Computed values

r2SCAN+rVV10 and r2SCAN run on TlLiHPO3 (C2) finished: elastic constant (C44) = 13.3 GPa, elastic constant (C55) = 8.2 GPa, elastic constant (C66) = 10.5 GPa, elastic constant (C15) = -1.7 GPa, elastic constant (C25) = -3.6 GPa, elastic constant (C35) = -6.4 GPa